DFT results

r2SCAN meta-GGA run on amorphous InGaZnO4, O atom (bonded to 2 In and 1 Zn; 3.74 Å from the defect) at an O vacancy (charge 0; the missing O was bonded to 1 In, 2 Ga and 1 Zn; nearest metals Ga at 1.5 Å, Ga at 1.7 Å, Zn at 2.2 Å, In at 2.4 Å and Ga at 3.5 Å) (remark: such values missed their lab check; a learned potential made the glass) finished: ¹⁷O quadrupole coupling constant (C_Q) = 4.67 MHz, η (EFG) = 0.70
r2SCAN meta-GGA run on amorphous multicomponent oxide with In, Ga and Zn cations in a mole ratio of 5:1:3, O atom (bonded to 4 In at 2.08 to 2.31 Å) (the higher in coupling of 2 such), undefected host, quenched structure no. 3 (remark: such values missed their lab check; a learned potential made the glass) finished: ¹⁷O quadrupole coupling constant (C_Q) = 3.01 MHz, η (EFG) = 0.10